First-principles data

Formula & Space group & Method & Small-sphere absorption in water over the 400–700 nm range [μm²/μm³] & Small-sphere absorption in water over the 700–1350 nm range [μm²/μm³] \\
\hline
Mg2NiCu & Fm-3m & r2SCAN meta-GGA & 17 & 5.2 \\
La2Ir4ZnGe3 & P-4m2 & r2SCAN meta-GGA & 14 & 4.9 \\